Calculated properties

- Ba2AuIn (P4/mmm): r²SCAN plasma frequency 3.48 eV, Fermi velocity vF (rms) 4.91 ×10⁵ m/s, ρ0 × λ 22.3 ×10⁻¹⁶ Ω m², smallest principal plasma frequency 2.20 eV, maximum Drude plasma frequency 3.97 eV, product of resistivity and electron mean free path along the most favourable axis 17.6 ×10⁻¹⁶ Ω m²
- Cu4Au3 (Immm, no. 71): r²SCAN plasma frequency 7.55 eV, Fermi velocity vF (rms) 10.5 ×10⁵ m/s, ρ0 × λ 9.62 ×10⁻¹⁶ Ω m², smallest principal plasma frequency 7.02 eV, maximum Drude plasma frequency 8.01 eV, product of resistivity and electron mean free path along the most favourable axis 8.66 ×10⁻¹⁶ Ω m²
- YNi2Sn (P63/mmc, no. 194): r²SCAN plasma frequency 4.54 eV, Fermi velocity vF (rms) 5.04 ×10⁵ m/s, ρ0 × λ 12.6 ×10⁻¹⁶ Ω m², smallest principal plasma frequency 3.21 eV, maximum Drude plasma frequency 5.07 eV, product of resistivity and electron mean free path along the most favourable axis 10.4 ×10⁻¹⁶ Ω m²
- CaMg14Si (Amm2, no. 38): r²SCAN plasma frequency 4.30 eV, Fermi velocity vF (rms) 6.15 ×10⁵ m/s, ρ0 × λ 17.5 ×10⁻¹⁶ Ω m², smallest principal plasma frequency 3.99 eV, maximum Drude plasma frequency 4.54 eV, product of resistivity and electron mean free path along the most favourable axis 16.2 ×10⁻¹⁶ Ω m²
- Ta3GeC (Cmcm, no. 63): r²SCAN plasma frequency 3.68 eV, Fermi velocity vF (rms) 4.57 ×10⁵ m/s, ρ0 × λ 18.4 ×10⁻¹⁶ Ω m², smallest principal plasma frequency 2.89 eV, maximum Drude plasma frequency 4.71 eV, product of resistivity and electron mean free path along the most favourable axis 13.1 ×10⁻¹⁶ Ω m²
- Co2Ni2Pt7 (P-1, no. 2): r²SCAN plasma frequency 4.12 eV, Fermi velocity vF (rms) 3.40 ×10⁵ m/s, ρ0 × λ 12.1 ×10⁻¹⁶ Ω m², smallest principal plasma frequency 3.73 eV, maximum Drude plasma frequency 4.54 eV, product of resistivity and electron mean free path along the most favourable axis 10.9 ×10⁻¹⁶ Ω m²
- La2Pd4Sn3 (Cmce): r²SCAN plasma frequency 2.79 eV, Fermi velocity vF (rms) 4.28 ×10⁵ m/s, ρ0 × λ 29.1 ×10⁻¹⁶ Ω m², smallest principal plasma frequency 2.30 eV, maximum Drude plasma frequency 3.13 eV, product of resistivity and electron mean free path along the most favourable axis 24.5 ×10⁻¹⁶ Ω m²
- LaPtZnAl2 (P4/nmm, no. 129): r²SCAN plasma frequency 4.40 eV, Fermi velocity vF (rms) 5.25 ×10⁵ m/s, ρ0 × λ 14.6 ×10⁻¹⁶ Ω m², smallest principal plasma frequency 2.97 eV, maximum Drude plasma frequency 4.97 eV, product of resistivity and electron mean free path along the most favourable axis 11.5 ×10⁻¹⁶ Ω m²